Simulation summary

Y3Sc2AlN6(010) slab (C2/m), 9.8 Å film
functional: PET-OMat-S (machine-learned potential)
surface energy: 1.94 J/m2

BaScAuSe3(010) slab (P21/m), 8.1 Å film
functional: r²SCAN
surface energy: 0.47 J/m2